Relaxed structures from a DFT study of Zr at the Σ11 (113)[1-10] symmetric tilt grain boundary in fcc Rh

They can include metastable forms and reference structures, such as a clean host or a free molecule. Learned potentials proposed many of the starting structures, and made any amorphous part.

A slab (Rh167Zr), relaxed in r2SCAN with the first 21 atoms held:
168
Lattice="9.4061 4.4566 0 0 8.9132 0 0 0 39.15" pbc="T T F"
Rh 1.341 5.662 18.885
Rh 4.028 5.662 18.885
Rh 6.716 5.662 18.885
Rh 9.403 5.662 18.885
Rh 2.685 10.119 18.885
Rh 5.372 10.119 18.885
Rh 8.059 10.119 18.885
Rh 1.341 3.236 20.149
Rh 4.028 3.236 20.149
Rh 6.716 3.236 20.149
Rh 2.685 7.693 20.149
Rh 5.372 7.693 20.149
Rh 8.059 7.693 20.149
Rh 9.403 12.149 20.149
Rh 1.341 5.663 21.413
Rh 4.028 5.664 21.413
Rh 6.716 5.664 21.413
Rh 9.403 5.664 21.413
Rh 2.685 10.12 21.413
Rh 5.372 10.12 21.413
Rh 8.059 10.12 21.413
Zr 2.683 10.007 6.301
Rh 9.343 5.712 6.446
Rh 5.427 10.17 6.445
Rh 1.336 5.691 6.467
Rh 4.03 5.69 6.468
Rh 6.686 5.713 6.476
Rh 8.086 10.169 6.477
Rh 1.353 3.252 7.446
Rh 4.016 3.252 7.447
Rh 0.018 7.732 7.424
Rh 2.685 7.681 7.441
Rh 5.352 7.732 7.425
Rh 6.718 3.268 7.453
Rh 8.057 7.725 7.453
Rh 1.352 0.809 8.6
Rh 4.018 9.721 8.602
Rh 2.684 5.205 8.658
Rh 0 5.272 8.661
Rh 5.368 5.273 8.66
Rh 8.062 5.254 8.657
Rh 6.712 9.711 8.656
Rh 2.684 2.824 9.761
Rh 5.372 2.83 9.772
Rh 1.344 7.306 9.783
Rh 4.024 7.305 9.783
Rh 6.707 7.293 9.768
Rh 9.403 7.286 9.772
Rh 8.066 11.75 9.768
Rh 1.34 4.862 10.915
Rh 4.03 4.862 10.916
Rh 6.714 4.86 10.91
Rh 9.386 4.86 10.938
Rh 2.685 9.329 10.907
Rh 5.388 9.317 10.937
Rh 8.061 9.316 10.909
Rh 2.684 6.893 12.047
Rh 1.338 2.429 12.051
Rh 4.029 2.43 12.051
Rh 5.37 6.888 12.059
Rh 8.056 6.89 12.055
Rh 6.717 11.347 12.055
Rh 9.403 11.345 12.059
Rh 2.683 4.456 13.218
Rh 5.371 4.456 13.216
Rh 8.059 4.458 13.218
Rh 1.343 8.915 13.216
Rh 4.024 8.915 13.216
Rh 6.714 8.915 13.217
Rh 9.402 8.913 13.216
Rh 2.683 2.025 14.353
Rh 1.341 6.481 14.352
Rh 4.025 6.481 14.352
Rh 6.713 6.483 14.352
Rh 9.403 6.483 14.354
Rh 5.37 10.94 14.353
Rh 8.06 10.939 14.352
Rh 1.339 4.048 15.505
Rh 4.028 4.047 15.506
Rh 6.719 4.05 15.501
Rh 2.683 8.505 15.506
Rh 5.368 8.504 15.505
Rh 8.055 8.506 15.501
Rh 9.405 12.961 15.506
Rh 1.339 1.624 16.643
Rh 2.684 6.08 16.641
Rh 5.372 6.078 16.642
Rh 8.059 6.082 16.641
Rh 4.028 10.537 16.642
Rh 6.715 10.538 16.641
Rh 9.401 10.535 16.642
Rh 2.684 3.644 17.822
Rh 5.371 3.643 17.824
Rh 1.339 8.1 17.822
Rh 4.028 8.1 17.822
Rh 6.715 8.101 17.82
Rh 9.402 8.1 17.824
Rh 8.058 12.557 17.82
Rh 2.683 3.645 22.472
Rh 5.371 3.646 22.473
Rh 1.339 8.102 22.473
Rh 4.027 8.102 22.473
Rh 6.715 8.102 22.473
Rh 9.402 8.102 22.473
Rh 8.058 12.559 22.473
Rh 1.34 1.626 23.655
Rh 2.684 6.082 23.655
Rh 5.371 6.082 23.655
Rh 8.059 6.082 23.655
Rh 4.027 10.539 23.655
Rh 6.715 10.539 23.655
Rh 9.402 10.539 23.655
Rh 1.34 4.052 24.797
Rh 4.027 4.052 24.797
Rh 6.715 4.052 24.797
Rh 2.683 8.509 24.797
Rh 5.371 8.509 24.797
Rh 8.059 8.509 24.797
Rh 9.402 12.965 24.797
Rh 2.683 2.028 25.935
Rh 1.339 6.485 25.935
Rh 4.027 6.485 25.935
Rh 6.714 6.485 25.935
Rh 9.402 6.485 25.935
Rh 5.37 10.941 25.935
Rh 8.058 10.941 25.935
Rh 2.683 4.46 27.096
Rh 5.371 4.46 27.096
Rh 8.058 4.46 27.096
Rh 1.34 8.917 27.096
Rh 4.027 8.917 27.096
Rh 6.714 8.917 27.096
Rh 9.402 8.917 27.096
Rh 1.34 2.435 28.24
Rh 4.028 2.435 28.24
Rh 2.684 6.892 28.24
Rh 5.372 6.892 28.24
Rh 8.059 6.892 28.24
Rh 6.715 11.349 28.24
Rh 9.403 11.349 28.241
Rh 1.34 4.863 29.371
Rh 4.028 4.863 29.371
Rh 6.715 4.864 29.371
Rh 9.402 4.863 29.371
Rh 2.684 9.32 29.371
Rh 5.371 9.32 29.371
Rh 8.059 9.32 29.371
Rh 2.684 2.819 30.505
Rh 5.371 2.819 30.505
Rh 1.34 7.275 30.505
Rh 4.028 7.275 30.505
Rh 6.715 7.275 30.505
Rh 9.403 7.276 30.505
Rh 8.059 11.732 30.505
Rh 1.341 0.826 31.709
Rh 2.685 5.282 31.709
Rh 5.372 5.282 31.709
Rh 8.06 5.283 31.709
Rh 4.029 9.739 31.709
Rh 6.716 9.739 31.709
Rh 9.403 9.739 31.709
Rh 1.339 3.272 32.672
Rh 4.027 3.272 32.672
Rh 6.714 3.272 32.672
Rh 2.683 7.729 32.672
Rh 5.371 7.729 32.672
Rh 8.058 7.729 32.672
Rh 9.402 12.185 32.672

A slab (Rh167Zr), relaxed in r2SCAN with the first 21 atoms held:
168
Lattice="9.4061 4.4566 0 0 8.9132 0 0 0 39.15" pbc="T T F"
Rh 1.341 5.662 18.885
Rh 4.028 5.662 18.885
Rh 6.716 5.662 18.885
Rh 9.403 5.662 18.885
Rh 2.685 10.119 18.885
Rh 5.372 10.119 18.885
Rh 8.059 10.119 18.885
Rh 1.341 3.236 20.149
Rh 4.028 3.236 20.149
Rh 6.716 3.236 20.149
Rh 2.685 7.693 20.149
Rh 5.372 7.693 20.149
Rh 8.059 7.693 20.149
Rh 9.403 12.149 20.149
Rh 1.341 5.663 21.413
Rh 4.028 5.664 21.413
Rh 6.716 5.664 21.413
Rh 9.403 5.664 21.413
Rh 2.685 10.12 21.413
Rh 5.372 10.12 21.413
Rh 8.059 10.12 21.413
Rh 1.339 5.704 6.482
Rh 4.027 5.704 6.482
Rh 6.714 5.704 6.482
Rh 9.402 5.704 6.482
Rh 2.683 10.16 6.482
Rh 5.37 10.16 6.482
Rh 8.058 10.16 6.482
Rh 1.341 3.258 7.446
Rh 4.028 3.258 7.446
Rh 6.716 3.258 7.446
Rh 2.685 7.715 7.446
Rh 5.372 7.715 7.446
Rh 8.06 7.715 7.446
Rh 9.403 12.172 7.446
Rh 1.34 0.793 8.651
Rh 2.684 5.25 8.651
Rh 5.371 5.25 8.651
Rh 8.059 5.25 8.651
Rh 4.028 9.707 8.651
Rh 6.715 9.707 8.651
Rh 9.403 9.707 8.651
Rh 2.684 2.838 9.78
Rh 5.371 2.838 9.78
Rh 1.34 7.295 9.78
Rh 4.027 7.295 9.78
Rh 6.715 7.295 9.78
Rh 9.402 7.295 9.78
Rh 8.059 11.751 9.78
Rh 1.341 4.867 10.916
Rh 4.028 4.867 10.916
Rh 6.716 4.867 10.916
Rh 9.403 4.867 10.916
Rh 2.684 9.323 10.916
Rh 5.372 9.323 10.916
Rh 8.059 9.323 10.916
Rh 1.34 2.435 12.055
Rh 4.027 2.435 12.055
Rh 2.683 6.892 12.055
Rh 5.371 6.892 12.055
Rh 8.058 6.892 12.055
Rh 6.714 11.348 12.055
Rh 9.402 11.348 12.055
Rh 2.683 4.46 13.22
Rh 5.37 4.46 13.219
Rh 8.058 4.46 13.219
Rh 1.339 8.916 13.22
Rh 4.027 8.916 13.22
Rh 6.714 8.916 13.219
Rh 9.402 8.916 13.219
Rh 2.683 2.027 14.353
Rh 1.339 6.484 14.353
Rh 4.027 6.484 14.353
Rh 6.714 6.484 14.353
Rh 9.402 6.484 14.354
Rh 5.37 10.941 14.353
Rh 8.058 10.941 14.353
Rh 1.34 4.049 15.506
Rh 4.027 4.049 15.506
Rh 6.715 4.049 15.506
Rh 2.684 8.506 15.506
Rh 5.371 8.506 15.505
Rh 8.059 8.506 15.506
Rh 9.402 12.963 15.506
Rh 1.34 1.624 16.643
Rh 2.684 6.081 16.643
Rh 5.371 6.081 16.643
Rh 8.059 6.081 16.643
Rh 4.028 10.537 16.643
Rh 6.715 10.537 16.642
Rh 9.402 10.537 16.643
Rh 2.684 3.644 17.822
Rh 5.371 3.644 17.822
Rh 1.34 8.101 17.822
Rh 4.027 8.101 17.822
Rh 6.715 8.101 17.822
Rh 9.402 8.101 17.822
Rh 8.059 12.557 17.822
Rh 2.683 3.645 22.472
Rh 5.371 3.646 22.472
Rh 1.34 8.102 22.472
Rh 4.027 8.101 22.472
Rh 6.714 8.102 22.472
Rh 9.402 8.102 22.472
Rh 8.059 12.558 22.472
Rh 1.342 1.626 23.652
Rh 2.684 6.082 23.655
Rh 5.371 6.083 23.654
Rh 8.061 6.083 23.656
Rh 4.026 10.539 23.652
Rh 6.713 10.54 23.656
Rh 9.402 10.539 23.654
Rh 1.34 4.051 24.796
Rh 4.028 4.051 24.797
Rh 6.717 4.056 24.798
Rh 0 8.508 24.796
Rh 2.684 8.508 24.8
Rh 5.367 8.509 24.796
Rh 8.056 8.512 24.798
Rh 2.683 2.031 25.938
Rh 1.338 6.482 25.933
Rh 4.028 6.482 25.934
Rh 6.713 6.484 25.936
Rh 9.387 6.483 25.913
Rh 5.385 10.94 25.913
Rh 8.059 10.941 25.936
Rh 2.684 4.453 27.107
Rh 5.373 4.462 27.098
Rh 8.06 4.466 27.102
Rh 1.344 8.92 27.1
Rh 4.023 8.921 27.101
Rh 6.713 8.922 27.102
Rh 9.4 8.919 27.097
Rh 1.324 2.432 28.222
Rh 4.044 2.432 28.223
Rh 2.684 6.861 28.225
Rh 5.381 6.919 28.227
Rh 8.056 6.896 28.249
Rh 6.719 11.352 28.248
Rh 9.393 11.376 28.227
Rh 0.016 0.419 29.387
Rh 1.332 4.873 29.375
Rh 4.036 4.873 29.374
Rh 6.721 4.865 29.374
Rh 2.684 9.308 29.39
Rh 5.353 9.332 29.387
Rh 8.054 9.322 29.374
Rh 5.397 2.821 30.525
Rh 1.35 7.272 30.511
Rh 4.018 7.272 30.511
Rh 6.672 7.268 30.511
Rh 9.377 7.277 30.524
Rh 8.102 11.725 30.511
Zr 2.684 2.843 30.578
Rh 0.005 5.255 31.712
Rh 5.366 5.256 31.712
Rh 8.061 5.265 31.709
Rh 6.715 9.721 31.708
Rh 1.309 0.802 31.791
Rh 2.684 5.305 31.787
Rh 4.06 9.714 31.788
Rh 6.744 3.245 32.684
Rh 2.684 7.749 32.699
Rh 5.377 7.675 32.698
Rh 8.028 7.701 32.685
Rh 9.396 12.132 32.698
Rh 1.298 3.263 32.757
Rh 4.069 3.263 32.756
